Calculated properties

| compound | case | method | remark | E_seg,min (from a bulk Ru substitutional site, negative if bound) [eV] |
|---|---|---|---|---|
| Al at the [12̄10](202̄1) STGB in hcp Ru (tilt axis [12̄10], boundary plane (202̄1)) | A = 0.72 nm² per solute | r²SCAN | this method missed its lab check | -0.61 |